Calculated properties

r²SCAN+rVV10 run on wurtzite Al₀.₇₅Sc₀.₂₅N(0001) film sandwiched between two W(110) electrodes under short-circuit boundary conditions, 8 cation planes thick, ordered alloy with zigzag chains of the rarer cation, bcc W strained to fit the film, abrupt single-domain model, at the interface that the polarization points away from (remark: not checked against measurements; the electrode is strained by up to 6.7%) finished: area-normalised count of contacts from film nitrogen to electrode tungsten = 20.9 per nm², length of the shortest contact between nitrogen in the film and tungsten in the electrode = 2.09 Å, mean contact distance d(N_film–W_electrode) = 2.35 Å, area-normalised count of contacts from film aluminum to electrode tungsten = 20.9 per nm², length of the shortest contact between aluminum in the film and tungsten in the electrode = 2.76 Å, mean contact distance d(Al_film–W_electrode) = 3.03 Å
ωB97M-V without VV10//ωB97X-D3(BJ) run on gaseous TiCl3(OEt), name: trichloro(ethoxo)titanium finished: net dipole moment = 3.98 D
r²SCAN with HSE06 band edges run on zinc-blende gallium monophosphide, Al incorporated on the Ga sublattice (Al_Ga) finished: sole stable charge state = 0.00 e
ωB97X-D3(BJ) run on gaseous SiH2(OiPr)⁺, singlet, cation of: dihydrido(isopropoxo)silicon finished: zero point energy (ZPE) = 3.158 eV
transition-state theory on rev-vdW-DF2//r²SCAN+rVV10 run on clean (111) surface of platinum, Mo(CO)6 adsorbed, surface cell area 1.07 nm², p = 10 Pa (remark: this method missed its lab check on desorption; a lower, reacted state exists; its electronic state is in doubt) finished: lg θ_eq for molecular adsorption at 250 °C, with no reactions considered = 0.0
TASK run on V_O with added N near the a-SiO₂/a-InGaZnO₄ interface (model 2), 0.5 Å into the a-InGaZnO₄ from interface 2 (remark: one site in one model; the glass itself may hold the carrier; the same calculation in HSE06 missed its lab check) finished: E_t − E_v (+1/-1), a-InGaZnO₄ = 0.41 eV
LAK on r²SCAN geometries run on amorphous mixed oxide of indium, gallium and zinc in the atomic proportions 1:3:6, Zn atom (with a share of the trapped electrons; neighbours O at 1.99, 2.00 and 2.07 Å; nearest metal Zn at 2.50 Å; 1.88 Å from the defect) at an O vacancy (charge 0; the missing O was bonded to 1 Ga and 3 Zn; nearest metals Zn at 1.5 Å, Zn at 1.6 Å, Zn at 1.9 Å, Ga at 2.6 Å and Zn at 3.1 Å) (remark: such values missed their lab check; a learned potential made the glass; includes a lasting rearrangement of the glass) finished: C_Q(⁶⁷Zn) = -16.2 MHz, asymmetry parameter of the nuclear quadrupole interaction = 0.77
r²SCAN+rVV10 run on AlN(10-10), with one NH2 on each top Al and one H on each top N, band of the antisymmetric N-H stretch of weakly hydrogen-bonded NH2 bonded to Al (one mode per cell) at the reacting site after the step N-H* + Hf(NMe2)4 → N-Hf(NMe2)3* + HNMe2, 0.9 nm² cell (remark: noisy force constants; the product may have lower forms) finished: harmonic frequency ω = 3561 cm^-1, harmonic band position after H → D exchange = 2619 cm^-1
r²SCAN+rVV10//rev-vdW-DF2 run on the reaction N2H4* → 2 NH2* on Ir(111) (remark: not checked against measurements) finished: reaction energy with each species adsorbed separately = -1.27 eV
r²SCAN + Landauer transport run on Mn at the [11̄0]-tilt Σ11 (113) symmetric grain boundary in fcc Cu, on Cu sites, solute coverage 1.18 atoms/nm² (remark: this method missed its lab check on pure metals' clean boundaries; what a magnetic solute adds depends strongly on the functional; may not be converged) finished: spin-up specific resistance = 0.134 fΩ m², spin-down specific resistance = 0.258 fΩ m²
transition-state theory on r²SCAN+rVV10 run on β-Si₃N₄(0001) surface with 6.0 NH₂/nm² and 6.0 NH/nm², reaction N-HfCl3* + N2H4 → N-HfCl2(NHNH2)* + HCl (co-reactant's ligand exchange; following N-H* + HfCl4 → N-HfCl3* + HCl; the grafted Hf is bonded to one N and three NH2 of the surface), cell cross-section 1.50 nm² parallel to the surface (remark: this method missed its lab check on barriers; a higher saddle may lie on the way; the products lie above the transition state) finished: log10 of the gas-surface reaction rate in s⁻¹ per free site at a reactant gas pressure of 1 Torr and 100 °C = -4.7, log10 of the gas-surface reaction rate in s⁻¹ per free site at a reactant gas pressure of 1 Torr and 200 °C = -3.6, log10 of the gas-surface reaction rate in s⁻¹ per free site at a reactant gas pressure of 1 Torr and 300 °C = -2.9, log10 of the gas-surface reaction rate in s⁻¹ per free site at a reactant gas pressure of 1 Torr and 400 °C = -2.4, log10[k(100 °C)/s⁻¹], starting from an intermediate = -2.1, log10[k(200 °C)/s⁻¹], starting from an intermediate = 1.0
rev-vdW-DF2//r²SCAN+rVV10 run on clean TiN(100), tetrakis(dimethylamido)molybdenum adsorbed on a full inhibitor layer of aniline (bound by aniline → C6H6N* + ½ H2; 4.5 per nm²), less one molecule per cell,, cell footprint 1.78 nm² (remark: not checked against measurements) finished: energy of molecular adsorption, with negative values meaning bound = -0.68 eV
r²SCAN+rVV10 run on pristine C54-TiSi₂(001), inhibitor layer of butanethiol (bound by BuSH → C4H9S* + H*), cell footprint 1.57 nm² (remark: this method missed its lab check on layers' densities and losses; the slab has a lower form) finished: ΔE_rxn per added molecule, 3.8 → 4.5 nm⁻² = -1.46 eV, ΔE_rxn per added molecule, 4.5 → 5.1 nm⁻² = -1.42 eV, ΔE_rxn per added molecule, 5.1 → 5.7 nm⁻² = -0.54 eV
scalar-relativistic ωB97M-V run on nickel–bromine neutral-atom pair in isolation, lowest-lying state found, central collision (b = 0), energy in the centre-of-mass frame (remark: not checked against measurements) finished: apsis of the collision at 1000 eV = 0.575 Å, apsis of the collision at 3000 eV = 0.3999 Å
transition-state theory on r²SCAN+rVV10 run on bare W(110), reaction HfCl4 → HfCl3* + Cl* at a full inhibitor layer of diethyl disulfide (bound by Et2S2 → 2 C2H5S*; 2.7 per nm²), less one molecule per cell,, 1.48 nm² cell, gas at 10 Pa (remark: not checked against measurements; from a constrained structure, not a true saddle; the inhibitors move aside, over an unknown barrier; the rate leaves out the wait in a deeper state, so may be far too fast; the top may be a constrained point on the way into the layer; with estimated vibrations) finished: Arrhenius activation energy referenced to the adsorbed state at 250 °C = 0.00 eV, log10 of the frequency factor for reaction of the adsorbed molecule in s⁻¹ at 250 °C = 12.1, log10 k_fwd (k_fwd in s⁻¹, adsorbed reactant) at 250 °C = 12.0, log k_b (base 10, backward reaction, s⁻¹) at 250 °C = -4.9, log10 of the reactive sticking probability at 250 °C = -0.1
DD-r²SCAN run on wurtzite zinc monoxide in No. 186, H–vacancy complex (Hᵢ–V_O), total magnetic moment 0 μB for q = +3 and 1 μB for q = +2, metastable configuration at q = +2 (remark: one charge is never the lowest (negative U); the pair isn't bound at some charges) finished: (3+/2+) charge transition level above the VBM = 2.28 eV, (3+/2+) charge transition level below the CBM = 1.07 eV
r²SCAN+rVV10 run on (0001) face of low quartz (α-SiO₂), terminated by geminal silanols at 9.7 per nm², surface O atom (bonded to H and Si, and to Hf of the adsorbate; donating an H bond to O; 0.2 Å above the adsorbate-free surface's top heavy atom) beside intact adsorbed HfI4, surface coverage 0.70 nm⁻² finished: d_O-H = 0.99 Å, d_O-Si = 1.68 Å, r(O_surf–Hf_ads) = 2.35 Å, H-bond distance between its own H and the accepting O atom = 1.89 Å
HSE06 on r²SCAN geometries run on amorphous mixed oxide of indium, gallium and zinc in the atomic proportions 2:1:2, In atom (with a share of the trapped electrons; neighbours O at 2.10, 2.14, 2.16 and 2.47 Å; nearest metal Ga at 2.65 Å; 2.58 Å from the defect) at interstitial H (charge -1; as a hydroxyl; nearest metals Zn at 2.3 Å, In at 2.5 Å, Zn at 2.5 Å, In at 2.6 Å and Ga at 2.7 Å) (remark: such values missed their lab check, which had only other elements; a learned potential made the glass; it may ionize in a larger cell; metals trap two of the electrons, and in HSE06 such forms are almost never as stable as charge +1; includes a lasting rearrangement of the glass) finished: C_Q (e²qQ/h) of ¹¹⁵In = -338 MHz, asymmetry parameter of the nuclear quadrupole interaction = 0.76
LDA run on tetragonal HfO₂:La,Ta (P42/nmc, 6.25% La and 6.25% Ta relative to all cations), 0 GPa, Hf₂₈La₂Ta₂O₆₄ quasirandom supercell, single configuration (remark: the same calculation in r2SCAN+rVV10 missed its lab check; the tetragonal cell is distorted, and is tetragonal only on average) finished: relative energy with respect to the ferroelectric Pca2_1 phase = 34.4 meV per formula unit
r²SCAN + transition-state theory with a kT/h prefactor run on vacant N site near the junction of Si₂N₂O with the (001) surface of Si, 0.2 Å into the Si from interface 1, total charge +2, reaction: H in the N vacancy → the vacancy + H on a nearby anion (remark: one path at one site in one model; not checked against measurements) finished: log10 k_f (k_f in s⁻¹, ZPE-corrected) at 125 °C = -13.3, log10 k_f (k_f in s⁻¹, ZPE-corrected) at 400 °C = -2.4, log10 of the backward rate constant in s⁻¹, including ZPE correction, at 125 °C = -6.2, log10 of the backward rate constant in s⁻¹, including ZPE correction, at 400 °C = 1.8
LAK + Landauer transport run on (001) interface with fcc Cu below and fcc Ir above, listed from the bottom up, coherent, strained by up to 3.8%, close-packed rows parallel (remark: the same calculation in r2SCAN missed its lab check; an idealized interface) finished: specific resistance = 0.655 fΩ m², average probability that an electron coming from the lower Cu is reflected = 31.7 %, average reflection probability R for electrons incident from the upper Ir side = 65.6 %, areal Landauer conductance = 0.7422 ×10¹⁵ S/m²
ωB97M-V/SMD//B3LYP-D4 run on the aqueous cleavage of the As-O bond of As(OH)2-OAs(OH)2 (a cluster model of the native oxide of a III-V compound of As) by H2O2 (keeping its O-O bond), 3 further explicit waters, etchant at 1 mol/L, an alternative to the lowest path found, associative path (remark: this method missed its lab check) finished: ΔG‡ at 25 °C (maximum rise in G from the reactants or any prior minimum) = 106.2 kJ/mol
rev-vdW-DF2 run on dissociation of adsorbed SiH₂SiH₂ into 2 adsorbed SiH₂ on the Co/Si-terminated CoSi(100) surface (remark: this method missed its lab check; the saddle has no imaginary mode on a rigid slab) finished: activation barrier relative to the adsorbed reactant = 0.64 eV
scalar-relativistic r²SCAN run on phosphorus–xenon neutral-atom pair in isolation, for the lowest state found, signed by the polarity of the xenon end finished: dipole moment function μ(R) at R = 2 Å = 3.52 D, dipole moment function μ(R) at R = 2.2 Å = 3.51 D, dipole moment function μ(R) at R = 2.4 Å = 3.34 D, dipole moment function μ(R) at R = 2.6 Å = 1.63 D, dipole moment function μ(R) at R = 2.8 Å = 1.27 D, dipole moment function μ(R) at R = 3 Å = 0.91 D